Relaxed structures from a DFT study of Y on Ga's site in GaP (F-43m)

They can include metastable forms and reference structures, such as a clean host or a free molecule. Learned potentials proposed many of the starting structures, and made any amorphous part.

A periodic cell (Ga127P128Y), relaxed in HSE06:
256
Lattice="-10.9302 10.9302 10.9302 10.9302 -10.9302 10.9302 10.9302 10.9302 -10.9302" pbc="T T T"
Ga 10.936 8.143 -8.143
Ga 8.143 10.936 -8.143
P 6.832 6.832 -6.832
P 12.303 6.79 -6.79
P 9.562 9.562 -6.828
P 6.79 12.303 -6.79
Ga 5.466 5.467 -5.467
Ga 8.196 8.196 -5.461
Ga 10.929 5.44 -5.44
Ga 5.44 10.929 -5.44
P 6.837 4.103 -4.102
P 12.297 4.083 -4.083
P 4.102 6.838 -4.102
P 9.564 6.83 -4.096
P 6.829 9.565 -4.096
P 4.083 12.298 -4.083
Ga 5.474 2.737 -2.737
Ga 10.929 2.723 -2.723
Ga 16.391 2.733 -2.733
Ga 2.737 5.474 -2.737
Ga 8.2 5.467 -2.731
Ga 13.661 5.463 -2.729
Ga 5.466 8.2 -2.731
Ga 10.93 8.197 -2.733
Ga 2.723 10.929 -2.723
Ga 8.197 10.93 -2.733
Ga 5.463 13.661 -2.729
Ga 2.733 16.392 -2.733
P 1.522 1.522 -1.522
P 6.831 1.367 -1.367
P 12.298 1.362 -1.362
P 17.758 1.368 -1.368
P 4.139 4.14 -1.372
P 9.564 4.098 -1.365
P 15.027 4.1 -1.365
P 1.367 6.831 -1.367
P 6.846 6.847 -1.367
P 12.295 6.832 -1.366
P 4.098 9.564 -1.365
P 9.568 9.568 -1.368
P 1.362 12.298 -1.362
P 6.832 12.295 -1.366
P 4.1 15.027 -1.365
P 1.367 17.759 -1.368
Y -0.001 0 0
Ga 5.467 0 0
Ga 10.93 0 0
Ga 16.393 0 0
Ga 8.197 2.733 0
Ga 13.663 2.733 0
Ga 2.786 2.787 -0.006
Ga 0 5.467 0
Ga 5.49 5.49 0.001
Ga 10.93 5.465 0
Ga 2.732 8.197 0
Ga 8.206 8.207 0.001
Ga 0 10.93 0
Ga 5.465 10.93 0
Ga 2.732 13.663 0
Ga 0 16.393 0
P 6.831 -1.367 1.367
P 12.298 -1.362 1.363
P 17.758 -1.368 1.368
P 4.101 1.368 1.368
P 9.562 1.362 1.363
P 15.029 1.367 1.367
P 1.367 4.102 1.368
P 6.833 4.1 1.366
P 12.296 4.098 1.365
P -1.367 6.831 1.367
P 4.1 6.833 1.366
P 9.565 6.832 1.367
P 1.362 9.562 1.363
P 6.832 9.565 1.367
P -1.363 12.298 1.363
P 4.097 12.296 1.365
P 1.367 15.029 1.367
P -1.368 17.759 1.368
P 1.522 -1.523 1.523
P -1.523 1.523 1.523
Ga 5.474 -2.737 2.737
Ga 10.929 -2.724 2.724
Ga 16.391 -2.734 2.734
Ga 8.197 0 2.733
Ga 13.663 0 2.733
Ga 5.468 2.733 2.734
Ga 10.931 2.723 2.724
Ga 16.386 2.737 2.737
Ga -2.737 5.474 2.737
Ga 2.733 5.468 2.734
Ga 8.199 5.463 2.73
Ga 13.66 5.467 2.731
Ga -0.001 8.197 2.733
Ga 5.463 8.199 2.73
Ga 10.93 8.197 2.733
Ga -2.724 10.929 2.724
Ga 2.723 10.931 2.724
Ga 8.197 10.93 2.733
Ga 0 13.663 2.733
Ga 5.466 13.66 2.731
Ga -2.734 16.392 2.734
Ga 2.737 16.386 2.737
Ga 2.786 -0.006 2.787
Ga -0.007 2.787 2.787
P 6.837 -4.103 4.103
P 12.297 -4.084 4.084
P 4.139 -1.373 4.14
P 9.564 -1.365 4.098
P 15.027 -1.366 4.101
P 1.367 1.368 4.102
P 6.833 1.365 4.101
P 12.296 1.365 4.098
P -1.373 4.14 4.14
P 4.097 4.098 4.098
P 9.562 4.083 4.084
P 15.022 4.102 4.103
P -4.103 6.838 4.103
P 1.365 6.833 4.101
P 6.827 6.827 4.093
P 12.295 6.83 4.097
P -1.365 9.564 4.098
P 4.083 9.563 4.084
P 9.563 9.563 4.099
P -4.084 12.298 4.084
P 1.365 12.296 4.098
P 6.829 12.295 4.097
P -1.366 15.027 4.101
P 4.102 15.022 4.103
Ga 10.929 -5.44 5.44
Ga 10.931 5.44 5.44
Ga -5.441 10.929 5.44
Ga 5.44 10.931 5.44
Ga 5.466 -5.467 5.467
Ga 2.737 -2.737 5.474
Ga 8.2 -2.731 5.467
Ga 13.661 -2.73 5.464
Ga 0 0 5.467
Ga 5.49 0.001 5.49
Ga 10.93 0 5.465
Ga -2.737 2.737 5.474
Ga 2.733 2.733 5.469
Ga 8.199 2.73 5.464
Ga 13.66 2.731 5.467
Ga -5.467 5.467 5.467
Ga 0.001 5.49 5.49
Ga 5.463 5.463 5.464
Ga -2.731 8.2 5.467
Ga 2.729 8.199 5.464
Ga 8.193 8.193 5.457
Ga 0 10.93 5.465
Ga -2.73 13.661 5.464
Ga 2.731 13.66 5.467
P 6.832 -6.833 6.833
P 12.303 -6.791 6.791
P 4.102 -4.103 6.838
P 9.564 -4.097 6.83
P 1.367 -1.367 6.832
P 6.846 -1.368 6.847
P 12.295 -1.366 6.833
P -1.367 1.367 6.832
P 4.1 1.365 6.834
P 9.565 1.366 6.833
P -4.103 4.102 6.838
P 1.365 4.1 6.834
P 6.827 4.092 6.828
P 12.295 4.097 6.83
P -6.833 6.832 6.833
P -1.368 6.847 6.847
P 4.092 6.827 6.828
P 9.557 6.79 6.791
P -4.097 9.565 6.83
P 1.366 9.565 6.833
P 6.79 9.557 6.791
P -6.791 12.303 6.791
P -1.367 12.295 6.833
P 4.096 12.295 6.83
Ga 10.936 -8.144 8.144
Ga 10.924 8.143 8.144
Ga -8.144 10.936 8.144
Ga 8.143 10.924 8.144
Ga 8.196 -5.462 8.197
Ga 5.466 -2.731 8.201
Ga 10.93 -2.733 8.198
Ga 2.732 0 8.197
Ga 8.206 0.001 8.207
Ga -0.001 2.733 8.197
Ga 5.463 2.73 8.199
Ga 10.93 2.733 8.198
Ga -2.731 5.467 8.201
Ga 2.729 5.463 8.199
Ga 8.193 5.456 8.193
Ga -5.462 8.196 8.197
Ga 0.001 8.207 8.207
Ga 5.456 8.193 8.193
Ga -2.733 10.93 8.198
Ga 2.733 10.93 8.198
P 9.407 9.407 9.408
P 9.562 -6.829 9.563
P 6.829 -4.097 9.565
P 4.097 -1.365 9.564
P 9.568 -1.368 9.568
P 1.362 1.362 9.562
P 6.832 1.366 9.566
P -1.365 4.098 9.564
P 4.083 4.083 9.563
P 9.563 4.099 9.563
P -4.097 6.83 9.565
P 1.366 6.832 9.566
P 6.79 6.79 9.558
P -6.829 9.562 9.563
P -1.369 9.568 9.568
P 4.098 9.563 9.563
Ga 8.143 -8.144 10.937
Ga 5.44 -5.44 10.929
Ga 2.723 -2.724 10.929
Ga 8.197 -2.733 10.931
Ga 0 0 10.931
Ga 5.465 0 10.93
Ga -2.724 2.723 10.929
Ga 2.723 2.723 10.932
Ga 8.197 2.733 10.93
Ga -5.441 5.44 10.929
Ga 5.44 5.44 10.932
Ga 0 5.465 10.93
Ga -8.144 8.143 10.937
Ga 8.143 8.143 10.924
Ga -2.733 8.197 10.931
Ga 2.733 8.197 10.93
P 6.79 -6.791 12.303
P 4.083 -4.084 12.298
P 1.362 -1.362 12.299
P 6.832 -1.366 12.295
P -1.363 1.362 12.299
P 4.098 1.365 12.297
P -4.084 4.083 12.298
P 1.365 4.098 12.297
P 6.829 4.097 12.296
P -6.791 6.79 12.303
P -1.367 6.832 12.295
P 4.096 6.83 12.296
Ga 5.463 -2.73 13.662
Ga 2.732 0 13.664
Ga 0 2.733 13.664
Ga 5.466 2.731 13.66
Ga -2.73 5.463 13.662
Ga 2.731 5.467 13.66
P 4.1 -1.366 15.027
P 1.367 1.367 15.029
P -1.366 4.1 15.027
P 4.102 4.102 15.023
Ga 2.733 -2.734 16.392
Ga 0 0 16.394
Ga -2.734 2.733 16.392
Ga 2.737 2.737 16.387
P 1.367 -1.368 17.759
P -1.368 1.368 17.759

A periodic cell (Ga127P128Y), relaxed in DD-r2SCAN (10.7% exact exchange):
256
Lattice="-10.8878 10.8878 10.8878 10.8878 -10.8878 10.8878 10.8878 10.8878 -10.8878" pbc="T T T"
Ga 10.893 8.111 -8.111
Ga 8.111 10.894 -8.111
P 6.805 6.806 -6.806
P 12.254 6.763 -6.763
P 9.525 9.525 -6.802
P 6.763 12.255 -6.763
Ga 5.445 5.446 -5.445
Ga 10.886 5.418 -5.418
Ga 8.164 8.165 -5.44
Ga 5.418 10.887 -5.418
P 6.811 4.087 -4.087
P 12.249 4.067 -4.067
P 4.086 6.811 -4.087
P 9.527 6.803 -4.081
P 6.803 9.528 -4.081
P 4.067 12.25 -4.067
Ga 5.452 2.727 -2.726
Ga 10.886 2.713 -2.712
Ga 16.328 2.723 -2.723
Ga 8.168 5.446 -2.72
Ga 13.608 5.442 -2.719
Ga 2.726 5.453 -2.726
Ga 5.445 8.169 -2.72
Ga 10.887 8.166 -2.722
Ga 2.712 10.887 -2.712
Ga 8.165 10.888 -2.722
Ga 5.442 13.608 -2.719
Ga 2.723 16.328 -2.723
P 1.52 1.521 -1.521
P 6.804 1.362 -1.362
P 12.25 1.357 -1.357
P 17.689 1.363 -1.362
P 4.124 4.125 -1.367
P 9.526 4.082 -1.359
P 14.968 4.085 -1.36
P 1.361 6.805 -1.362
P 6.82 6.821 -1.362
P 12.247 6.806 -1.361
P 4.081 9.527 -1.359
P 9.53 9.531 -1.363
P 6.805 12.247 -1.361
P 1.356 12.251 -1.357
P 4.084 14.969 -1.36
P 1.362 17.69 -1.362
Y -0.001 0 0
Ga 5.445 0 0
Ga 10.887 0 0
Ga 16.329 0 0
Ga 8.165 2.722 0
Ga 13.61 2.722 0
Ga 2.776 2.777 -0.006
Ga -0.001 5.446 0
Ga 10.887 5.444 0
Ga 5.469 5.469 0.001
Ga 2.722 8.165 0
Ga 8.175 8.175 0.001
Ga -0.001 10.888 0
Ga 5.443 10.888 0
Ga 2.722 13.61 0
Ga -0.001 16.33 0
P 6.804 -1.362 1.362
P 12.25 -1.357 1.357
P 17.689 -1.363 1.363
P 4.085 1.363 1.363
P 9.524 1.357 1.357
P 14.97 1.362 1.362
P 1.362 4.086 1.363
P 6.806 4.085 1.36
P 12.248 4.082 1.36
P -1.362 6.805 1.362
P 4.084 6.807 1.36
P 9.528 6.806 1.361
P 1.356 9.525 1.357
P 6.805 9.528 1.361
P 4.081 12.249 1.36
P -1.357 12.251 1.357
P 1.361 14.971 1.362
P -1.363 17.69 1.363
P 1.52 -1.521 1.521
P -1.521 1.521 1.521
Ga 5.452 -2.727 2.727
Ga 10.886 -2.713 2.713
Ga 16.328 -2.723 2.723
Ga 8.165 0 2.722
Ga 13.61 0 2.722
Ga 5.447 2.723 2.723
Ga 10.888 2.713 2.713
Ga 16.322 2.727 2.727
Ga 2.722 5.448 2.723
Ga 8.167 5.442 2.719
Ga 13.606 5.446 2.721
Ga -2.727 5.453 2.727
Ga -0.001 8.165 2.722
Ga 5.442 8.167 2.719
Ga 10.887 8.166 2.723
Ga -2.713 10.887 2.713
Ga 2.712 10.889 2.713
Ga 8.165 10.888 2.723
Ga 0 13.61 2.722
Ga 5.445 13.607 2.721
Ga -2.724 16.328 2.723
Ga 2.726 16.323 2.727
Ga 2.776 -0.006 2.777
Ga -0.007 2.777 2.777
P 6.811 -4.087 4.087
P 12.249 -4.067 4.068
P 4.124 -1.367 4.125
P 9.526 -1.36 4.082
P 14.968 -1.36 4.085
P 1.362 1.363 4.086
P 6.806 1.36 4.085
P 12.248 1.36 4.082
P -1.368 4.125 4.125
P 4.081 4.082 4.082
P 9.525 4.067 4.068
P 14.964 4.087 4.087
P -4.087 6.812 4.087
P 1.36 6.807 4.085
P 6.8 6.801 4.077
P 12.247 6.803 4.081
P -1.36 9.527 4.082
P 4.067 9.526 4.067
P 9.525 9.526 4.083
P -4.068 12.25 4.068
P 1.359 12.249 4.082
P 6.803 12.248 4.081
P -1.361 14.969 4.085
P 4.086 14.964 4.087
Ga 5.445 -5.446 5.446
Ga 10.886 -5.418 5.419
Ga 8.168 -2.72 5.446
Ga 13.608 -2.719 5.442
Ga -0.001 0 5.446
Ga 10.887 0 5.444
Ga 2.722 2.723 5.448
Ga 8.167 2.719 5.442
Ga 13.606 2.72 5.446
Ga -5.446 5.446 5.446
Ga 5.442 5.442 5.442
Ga 10.888 5.418 5.419
Ga -2.721 8.169 5.446
Ga 2.718 8.167 5.442
Ga 8.161 8.161 5.435
Ga -5.419 10.887 5.419
Ga -0.001 10.888 5.444
Ga 5.418 10.889 5.419
Ga -2.72 13.608 5.442
Ga 2.72 13.607 5.446
Ga 2.726 -2.727 5.453
Ga 5.469 0.001 5.47
Ga -2.727 2.727 5.453
Ga 0.001 5.469 5.47
P 6.805 -6.806 6.806
P 12.254 -6.763 6.764
P 4.086 -4.087 6.812
P 9.527 -4.081 6.803
P 1.361 -1.362 6.805
P 6.82 -1.362 6.821
P 12.247 -1.361 6.806
P -1.362 1.362 6.805
P 4.084 1.36 6.807
P 9.528 1.361 6.806
P -4.087 4.087 6.812
P 1.36 4.085 6.807
P 6.8 4.076 6.801
P 12.247 4.081 6.803
P -6.807 6.806 6.806
P -1.363 6.821 6.821
P 4.076 6.801 6.801
P 9.52 6.763 6.764
P -4.081 9.528 6.803
P 1.36 9.528 6.806
P 6.763 9.521 6.764
P -1.362 12.247 6.806
P 4.08 12.248 6.803
P -6.764 12.255 6.764
Ga 10.893 -8.111 8.111
Ga 10.881 8.111 8.111
Ga -8.112 10.894 8.111
Ga 8.111 10.882 8.111
Ga 8.164 -5.44 8.165
Ga 5.445 -2.72 8.169
Ga 10.887 -2.723 8.166
Ga 2.722 0 8.166
Ga 8.175 0.001 8.175
Ga -0.001 2.722 8.166
Ga 5.442 2.719 8.168
Ga 10.887 2.723 8.166
Ga -2.721 5.446 8.169
Ga 2.718 5.442 8.168
Ga 8.161 5.435 8.162
Ga -5.441 8.165 8.165
Ga 0.001 8.175 8.175
Ga 5.435 8.161 8.162
Ga -2.723 10.888 8.166
Ga 2.722 10.888 8.166
P 9.366 9.367 9.367
P 9.525 -6.802 9.525
P 6.803 -4.081 9.528
P 4.081 -1.36 9.527
P 9.53 -1.363 9.531
P 1.356 1.357 9.525
P 6.805 1.361 9.529
P -1.36 4.082 9.527
P 4.067 4.067 9.526
P 9.525 4.083 9.526
P -4.081 6.803 9.528
P 1.36 6.806 9.529
P 6.763 6.763 9.521
P -6.802 9.525 9.526
P -1.363 9.531 9.531
P 4.082 9.526 9.526
Ga 8.111 -8.111 10.894
Ga 5.418 -5.418 10.887
Ga 2.712 -2.713 10.887
Ga 8.165 -2.723 10.888
Ga -0.001 0 10.888
Ga 5.443 0 10.888
Ga -2.713 2.713 10.887
Ga 2.712 2.713 10.889
Ga 8.165 2.723 10.888
Ga -5.419 5.418 10.887
Ga -0.001 5.444 10.888
Ga 5.418 5.418 10.889
Ga -8.112 8.111 10.894
Ga 8.111 8.111 10.882
Ga -2.723 8.166 10.888
Ga 2.722 8.166 10.888
P 6.805 -1.361 12.248
P 4.081 1.36 12.249
P 1.359 4.082 12.249
P 6.803 4.081 12.248
P -1.362 6.806 12.248
P 4.08 6.803 12.248
P 6.763 -6.763 12.255
P 4.067 -4.067 12.25
P 1.356 -1.357 12.251
P -1.357 1.357 12.251
P -4.068 4.067 12.25
P -6.764 6.763 12.255
Ga 5.442 -2.719 13.608
Ga 2.722 0 13.611
Ga 0 2.722 13.611
Ga 5.445 2.72 13.607
Ga -2.72 5.442 13.609
Ga 2.72 5.446 13.607
P 4.084 -1.36 14.969
P 1.361 1.362 14.971
P -1.361 4.085 14.969
P 4.086 4.087 14.964
Ga 2.723 -2.723 16.328
Ga -0.001 0 16.33
Ga -2.724 2.723 16.328
Ga 2.726 2.727 16.323
P 1.362 -1.363 17.69
P -1.363 1.363 17.69

A periodic cell (Ga127P128Y), relaxed in r2SCAN:
256
Lattice="-10.9039 10.9039 10.9039 10.9039 -10.9039 10.9039 10.9039 10.9039 -10.9039" pbc="T T T"
Ga 10.909 8.124 -8.124
Ga 8.122 10.91 -8.123
P 6.815 6.816 -6.815
P 12.271 6.773 -6.773
P 9.538 9.54 -6.812
P 6.772 12.273 -6.773
Ga 5.453 5.454 -5.453
Ga 10.901 5.427 -5.426
Ga 8.176 8.177 -5.448
Ga 5.425 10.903 -5.426
P 6.82 4.093 -4.092
P 12.266 4.073 -4.073
P 4.092 6.821 -4.092
P 9.541 6.813 -4.086
P 6.812 9.542 -4.086
P 4.072 12.268 -4.073
Ga 5.46 2.73 -2.73
Ga 10.902 2.717 -2.716
Ga 16.351 2.727 -2.727
Ga 2.729 5.461 -2.73
Ga 8.18 5.454 -2.724
Ga 13.627 5.45 -2.723
Ga 5.453 8.181 -2.724
Ga 10.903 8.178 -2.726
Ga 2.716 10.903 -2.716
Ga 8.177 10.904 -2.726
Ga 5.449 13.628 -2.723
Ga 2.726 16.352 -2.726
P 1.52 1.521 -1.521
P 6.814 1.363 -1.363
P 12.267 1.359 -1.358
P 17.714 1.365 -1.365
P 4.129 4.13 -1.369
P 9.54 4.088 -1.361
P 14.989 4.091 -1.362
P 1.363 6.815 -1.363
P 6.83 6.831 -1.364
P 12.264 6.816 -1.363
P 4.087 9.541 -1.361
P 9.544 9.545 -1.365
P 1.358 12.268 -1.358
P 6.815 12.266 -1.363
P 4.09 14.991 -1.362
P 1.363 17.716 -1.364
Ga 5.453 0 0.001
Ga 10.902 0 0.001
Ga 16.353 0.001 0.001
Y 21.805 -0.001 0
Ga 8.176 2.726 0.001
Ga 13.629 2.727 0.001
Ga 2.779 2.78 -0.007
Ga -0.001 5.454 0
Ga 5.476 5.477 0.001
Ga 10.903 5.452 0
Ga 2.725 8.177 0
Ga 8.186 8.187 0.001
Ga -0.001 10.903 0.001
Ga 5.451 10.904 0
Ga 2.725 13.631 0.001
Ga -0.001 16.354 0
P 6.814 -1.364 1.365
P 12.267 -1.358 1.36
P 17.715 -1.364 1.365
P 4.091 1.365 1.365
P 9.538 1.359 1.36
P 14.991 1.364 1.364
P 1.363 4.091 1.364
P 6.816 4.091 1.363
P 12.265 4.088 1.362
P -1.365 6.815 1.364
P 4.09 6.817 1.362
P 9.541 6.816 1.364
P 1.358 9.539 1.36
P 6.815 9.542 1.363
P -1.36 12.269 1.36
P 4.087 12.267 1.362
P 1.363 14.992 1.364
P -1.366 17.716 1.365
P 1.521 -1.521 1.522
P -1.524 1.522 1.522
Ga 5.46 -2.731 2.731
Ga 10.901 -2.716 2.717
Ga 16.351 -2.727 2.728
Ga 8.176 0 2.727
Ga 13.629 0 2.727
Ga 5.454 2.727 2.727
Ga 10.904 2.717 2.718
Ga 16.346 2.731 2.731
Ga 8.179 5.45 2.724
Ga -2.732 5.461 2.73
Ga 2.726 5.455 2.727
Ga 13.626 5.454 2.724
Ga -0.001 8.177 2.727
Ga 5.449 8.179 2.723
Ga 10.903 8.178 2.727
Ga -2.718 10.903 2.717
Ga 2.716 10.905 2.717
Ga 8.177 10.904 2.727
Ga -0.001 13.63 2.727
Ga 5.452 13.627 2.725
Ga 2.729 16.347 2.731
Ga -2.728 16.353 2.728
Ga 2.779 -0.006 2.781
Ga -0.008 2.78 2.78
P 6.82 -4.093 4.093
P 12.266 -4.073 4.074
P 4.129 -1.369 4.131
P 9.539 -1.361 4.089
P 14.989 -1.362 4.091
P 1.363 1.365 4.092
P 6.816 1.362 4.092
P 12.265 1.362 4.089
P -1.37 4.131 4.13
P 4.087 4.088 4.088
P 9.539 4.073 4.074
P 14.985 4.093 4.093
P -4.094 6.821 4.093
P 1.361 6.817 4.091
P 6.81 6.811 4.083
P 12.265 6.813 4.087
P -1.362 9.541 4.088
P 4.073 9.54 4.073
P 9.539 9.54 4.089
P -4.074 12.268 4.074
P 1.36 12.267 4.089
P 6.812 12.266 4.087
P -1.363 14.99 4.091
P 4.091 14.986 4.093
Ga 10.901 -5.426 5.427
Ga 10.904 5.426 5.427
Ga 8.173 8.173 5.443
Ga -5.427 10.903 5.427
Ga 5.425 10.905 5.427
Ga 5.452 -5.454 5.454
Ga 2.729 -2.73 5.461
Ga 8.179 -2.724 5.454
Ga 13.627 -2.723 5.451
Ga -0.001 0.001 5.454
Ga 5.476 0.001 5.478
Ga 10.903 0 5.453
Ga -2.731 2.731 5.461
Ga 2.726 2.727 5.456
Ga 8.178 2.723 5.451
Ga 13.626 2.724 5.454
Ga -5.455 5.454 5.454
Ga 0 5.477 5.478
Ga 5.449 5.45 5.451
Ga -2.725 8.181 5.454
Ga 2.722 8.18 5.45
Ga -0.001 10.904 5.453
Ga -2.724 13.628 5.451
Ga 2.723 13.627 5.454
P 6.815 -6.816 6.816
P 12.272 -6.773 6.774
P 4.091 -4.093 6.822
P 9.54 -4.086 6.814
P 1.362 -1.364 6.815
P 6.829 -1.364 6.832
P 12.264 -1.363 6.817
P -1.365 1.364 6.815
P 4.089 1.362 6.818
P 9.541 1.363 6.817
P -4.094 4.093 6.822
P 1.361 4.091 6.818
P 6.81 4.083 6.812
P 12.265 4.086 6.814
P -6.817 6.816 6.816
P -1.365 6.83 6.831
P 4.081 6.811 6.812
P 9.534 6.773 6.774
P -4.088 9.541 6.814
P 1.362 9.542 6.816
P 6.772 9.535 6.773
P -6.774 12.273 6.774
P -1.364 12.265 6.817
P 4.085 12.266 6.814
Ga 10.909 -8.124 8.124
Ga 10.896 8.124 8.123
Ga -8.125 10.91 8.124
Ga 8.122 10.898 8.123
Ga 8.176 -5.448 8.177
Ga 5.452 -2.725 8.181
Ga 10.903 -2.726 8.178
Ga 2.725 0 8.178
Ga 8.186 0.001 8.188
Ga -0.002 2.727 8.177
Ga 5.449 2.723 8.18
Ga 10.903 2.726 8.179
Ga 8.172 5.443 8.174
Ga -2.726 5.454 8.181
Ga 2.722 5.45 8.18
Ga -5.45 8.177 8.177
Ga 0 8.187 8.188
Ga 5.442 8.174 8.174
Ga -2.728 10.904 8.178
Ga 2.725 10.904 8.178
P 9.379 9.381 9.381
P 9.538 -6.812 9.539
P 6.812 -4.087 9.542
P 4.087 -1.361 9.541
P 9.544 -1.365 9.546
P 1.358 1.36 9.539
P 6.815 1.363 9.543
P -1.363 4.088 9.541
P 4.072 4.073 9.541
P 9.539 4.089 9.541
P -4.088 6.813 9.542
P 1.362 6.816 9.543
P 6.772 6.773 9.535
P -6.813 9.539 9.54
P -1.366 9.545 9.546
P 4.088 9.54 9.541
Ga 8.122 -8.123 10.91
Ga 5.425 -5.426 10.903
Ga 2.716 -2.717 10.903
Ga 8.177 -2.727 10.905
Ga -0.001 0 10.904
Ga 5.451 0 10.904
Ga -2.718 2.717 10.903
Ga 2.715 2.717 10.905
Ga 8.177 2.727 10.905
Ga -5.427 5.426 10.903
Ga 5.425 5.426 10.906
Ga -0.001 5.452 10.905
Ga -8.125 8.123 10.911
Ga 8.122 8.123 10.898
Ga -2.728 8.178 10.905
Ga 2.725 8.178 10.905
P 6.772 -6.774 12.273
P 4.072 -4.073 12.268
P 1.358 -1.359 12.269
P 6.815 -1.363 12.266
P -1.36 1.359 12.269
P 4.087 1.362 12.267
P -4.074 4.073 12.268
P 1.36 4.088 12.268
P 6.812 4.087 12.267
P -6.774 6.773 12.274
P -1.364 6.816 12.266
P 4.086 6.814 12.267
Ga 5.449 -2.723 13.629
Ga 2.725 0 13.631
Ga -0.001 2.726 13.631
Ga 5.452 2.724 13.628
Ga -2.724 5.45 13.629
Ga 2.723 5.454 13.628
P 4.09 -1.362 14.991
P 1.363 1.364 14.993
P -1.363 4.091 14.991
P 4.091 4.093 14.987
Ga 2.729 2.73 16.348
Ga 2.726 -2.727 16.353
Ga -0.001 0 16.355
Ga -2.728 2.727 16.353
P 1.364 -1.365 17.716
P -1.366 1.364 17.716
